Zn2FeCr3O8 (zinc iron chromium oxide) [R-3m, #166] (at 600 K) was studied in r2SCAN+U, where its median heat-carrier MFP equals 94 nm, its median group velocity of heat-carrying phonons equals 3.8 km/s and its thermal-conductivity-weighted median phonon lifetime equals 19 ps. In4AsP3 [Amm2] (at 600 K) was studied in r2SCAN+rVV10, where its median heat-carrier MFP equals 240 nm, its median group velocity of heat-carrying phonons equals 2.4 km/s and its thermal-conductivity-weighted median phonon lifetime equals 99 ps. Sr6SnO8 [Fm-3m] (at 300 K) was studied in r2SCAN, where its median heat-carrier MFP equals 56 nm, its median group velocity of heat-carrying phonons equals 3.1 km/s and its thermal-conductivity-weighted median phonon lifetime equals 15 ps. CaTi2O4-type magnesium aluminium oxide (at 300 K) was studied in r2SCAN, where its median heat-carrier MFP equals 19 nm, its median group velocity of heat-carrying phonons equals 5.5 km/s and its thermal-conductivity-weighted median phonon lifetime equals 3.2 ps. Within r2SCAN+rVV10, ordered MgTe0.75Se0.25 [P-4m2, #115] (at 300 K) is found to have a median heat-carrier MFP of 92 nm, a median group velocity of heat-carrying phonons of 2.0 km/s and a thermal-conductivity-weighted median phonon lifetime of 44 ps. Tl2Ag2US4 (thallium silver uranium sulfide) [C2/m, #12] (at 300 K) was studied in r2SCAN, where its median heat-carrier MFP equals 2.6 nm, its median group velocity of heat-carrying phonons equals 1.1 km/s and its thermal-conductivity-weighted median phonon lifetime equals 3.3 ps. Within r2SCAN, AuRhO2 (gold rhodium oxide) [P6_3/mmc, #194] (at 300 K) is found to have a median heat-carrier MFP of 130 nm, a median group velocity of heat-carrying phonons of 2.9 km/s and a thermal-conductivity-weighted median phonon lifetime of 33 ps. Within r2SCAN, gamma-BIBO [P2_1/c, #14] (at 600 K) is found to have a median heat-carrier MFP of 1.9 nm, a median group velocity of heat-carrying phonons of 2.3 km/s and a thermal-conductivity-weighted median phonon lifetime of 1.0 ps. Within r2SCAN+rVV10, CdSnSbP [Cc, #9] (at 300 K) is found to have a median heat-carrier MFP of 220 nm, a median group velocity of heat-carrying phonons of 2.0 km/s and a thermal-conductivity-weighted median phonon lifetime of 100 ps. Er(SeO3)F [P21/c] (at 300 K) was studied in r2SCAN, where its median heat-carrier MFP equals 26 nm, its median group velocity of heat-carrying phonons equals 2.3 km/s and its thermal-conductivity-weighted median phonon lifetime equals 8.3 ps. rutile SnO2 [P42/mnm] (at 600 K) was studied in r2SCAN, where its median heat-carrier MFP equals 31 nm, its median group velocity of heat-carrying phonons equals 3.7 km/s and its thermal-conductivity-weighted median phonon lifetime equals 7.8 ps. Zr5Ge4 (zirconium germanide) [P4_12_12, #92] (at 300 K) was studied in r2SCAN, where its median heat-carrier MFP equals 43 nm, its median group velocity of heat-carrying phonons equals 3.1 km/s and its thermal-conductivity-weighted median phonon lifetime equals 13 ps. Within r2SCAN, the Ti-Au-In compound TiAuIn [F-43m, #216] (at 600 K) is found to have a median heat-carrier MFP of 70 nm, a median group velocity of heat-carrying phonons of 2.2 km/s and a thermal-conductivity-weighted median phonon lifetime of 28 ps. chalcopyrite magnesium silicon nitride [I-42d, #122] (at 300 K) was studied in r2SCAN, where its median heat-carrier MFP equals 120 nm, its median group velocity of heat-carrying phonons equals 5.9 km/s and its thermal-conductivity-weighted median phonon lifetime equals 18 ps. SrMgZnF6 (strontium magnesium zinc fluoride) [P-31c, #163] (at 300 K) was studied in r2SCAN, where its median heat-carrier MFP equals 18 nm, its median group velocity of heat-carrying phonons equals 2.8 km/s and its thermal-conductivity-weighted median phonon lifetime equals 6.6 ps. Al5C3N [P6_3/mmc, #194] (at 300 K) was studied in r2SCAN, where its median heat-carrier MFP equals 29 nm, its median group velocity of heat-carrying phonons equals 5.4 km/s and its thermal-conductivity-weighted median phonon lifetime equals 5.6 ps. Within r2SCAN, BaY2O4 [Pnma] (at 300 K) is found to have a median heat-carrier MFP of 32 nm, a median group velocity of heat-carrying phonons of 2.8 km/s and a thermal-conductivity-weighted median phonon lifetime of 10 ps. Within r2SCAN+rVV10, β-zirconium chloronitride (at 300 K) is found to have a median heat-carrier MFP of 42 nm, a median group velocity of heat-carrying phonons of 3.4 km/s and a thermal-conductivity-weighted median phonon lifetime of 11 ps. ordered InTe0.5Se0.5 [P-6m2, #187] (at 600 K) was studied in r2SCAN+rVV10, where its median heat-carrier MFP equals 28 nm, its median group velocity of heat-carrying phonons equals 1.5 km/s and its thermal-conductivity-weighted median phonon lifetime equals 17 ps. PdIr2F9 (palladium iridium fluoride) [P321, #150] (at 300 K) was studied in r2SCAN, where its median heat-carrier MFP equals 29 nm, its median group velocity of heat-carrying phonons equals 2.4 km/s and its thermal-conductivity-weighted median phonon lifetime equals 11 ps. spinel trizirconium tetranitride (at 300 K) was studied in r2SCAN, where its median heat-carrier MFP equals 65 nm, its median group velocity of heat-carrying phonons equals 3.9 km/s and its thermal-conductivity-weighted median phonon lifetime equals 19 ps. Sr3Rh2O6 [R-3c] (at 600 K) was studied in r2SCAN, where its median heat-carrier MFP equals 10 nm, its median group velocity of heat-carrying phonons equals 3.0 km/s and its thermal-conductivity-weighted median phonon lifetime equals 3.1 ps. Within r2SCAN, ZnMnCr4S8 [F-43m] (at 300 K) is found to have a median heat-carrier MFP of 180 nm, a median group velocity of heat-carrying phonons of 3.2 km/s and a thermal-conductivity-weighted median phonon lifetime of 38 ps. Within r2SCAN, Cd4Al6O12Te [I-43m] (at 300 K) is found to have a median heat-carrier MFP of 140 nm, a median group velocity of heat-carrying phonons of 2.3 km/s and a thermal-conductivity-weighted median phonon lifetime of 41 ps.